First-principles data

We ran optB88-vdW on SnCuO2 in P4mm and found that its DOS at the Fermi level is 0.512 states/eV per atom, its mean carrier speed at the Fermi energy is 2.947 10⁵ m/s, its Hill shear modulus is 17.09 GPa, its VRH Young's modulus is 44.37 GPa, its elastic constant C11 is 137.7 GPa and its elastic constant C12 is 82.55 GPa.